{"formula": "tetragonal Ta2Ni4Al3Ge3", "sg": "No. 139", "xc": "PBEsol", "atomic volume [Å^3/atom]": 13.3}
{"formula": "monoclinic MgCu2SiSTe3", "sg": "No. 8", "xc": "HSE06", "atomic volume [Å^3/atom]": 25.4}
{"formula": "rhombohedral HgGa4P4Te", "sg": "No. 160", "xc": "HSE06", "atomic volume [Å^3/atom]": 22.7}
{"formula": "orthorhombic Co2Al2SiGe", "sg": "No. 74", "xc": "PBEsol", "atomic volume [Å^3/atom]": 13.5}
{"formula": "Ga3Al2P5", "sg": "Imm2", "xc": "PBEsol", "atomic volume [Å^3/atom]": 20.3}
{"formula": "double perovskite Ba2LuTaO6", "xc": "r2SCAN+rVV10", "atomic volume [Å^3/atom]": 14.6}
{"formula": "β-BaZrP2O8", "xc": "HSE06", "atomic volume [Å^3/atom]": 15.3}
{"formula": "tetragonal GdSnN", "sg": "No. 129", "case": "at 0.5 GPa", "xc": "HSE06", "atomic volume [Å^3/atom]": 22.7}